DFT results

Al(C2H5)Cl2 adsorbed on Al/Sc-terminated Al3Sc(111) by RPBE//rev-vdW-DF2 (remark: the same calculation in rev-vdW-DF2 missed its lab check) => adsorption energy ΔE_ads (exothermic negative) -0.73 eV, formation energy ΔEf with respect to solid aluminum and gaseous CH₄, HCl and H₂ -1.22 eV
polar orthorhombic (Pca21) Hf0.5Zr0.5O2 with Se on 3.12% of the anion sites, stress-free, one quasi-random Hf16Zr16O62Se2 cell, single domain, axis 1 the long one and 3 along the polarization as counted from fluorite by LDA (remark: not checked against measurements) => piezoelectric modulus d33 -4.4 pm/V, piezoelectric modulus d31 1.8 pm/V, piezoelectric modulus d32 -5.2 pm/V, piezoelectric modulus d15 -2.2 pm/V, piezoelectric modulus d24 10.1 pm/V, d33,f (clamped film, along c) -5.71 pm/V
reaction CpH* → (Cp)* + H* on Rh(111) precovered with 7.9 CO per nm², 1.01 nm² cell by harmonic transition-state theory on rev-vdW-DF2 (remark: this method missed its lab check on clean surfaces' barriers; any barrier to entering the layer is left out) => log10(reaction probability per collision from the gas) at 300 °C, site blocking by the layer ignored 0.0
aqueous half-reaction [Cu(C6H5N3)(H2O)5]²⁺ + e⁻ ⇌ [Cu(C6H5N3)(H2O)2]⁺ + 3 H2O, ligand, in any protonation state: benzotriazole by ωB97M-V/SMD//B3LYP-D4 with no outer waters and a literature proton hydration energy (remark: this method missed its lab check; the method's mean absolute error on like measurements is 0.49 V; a structure keeps a stray imaginary mode) => E°_red (vs. SHE) 0.88 V